Simulation summary

Task: estimate the r2SCAN+rVV10 result for P21/c MoO2(10-1) on R-3m KErS2(10-14) (remark: this method failed a lab check: work of separation).
Answer: work per unit area to separate the interface into two free surfaces 0.783 J m-2

Task: estimate the r2SCAN+rVV10 with HSE06 band edges result for orthorhombic Cu$_2$CdGeS$_4$(110) on hexagonal ZnO(10-10).
Answer: valence-band edge of Cu$_2$CdGeS$_4$ above that of ZnO 1.27 eV and conduction-band edge of Cu$_2$CdGeS$_4$ above that of ZnO 0.444 eV